First-principles data

## calcite-type GaBO3 in R-3c, neutral Ga vacancy, 40-atom cell
LDA results
net spin moment of the cell: 3 μB
largest spin moment on one atom: 0.337 μB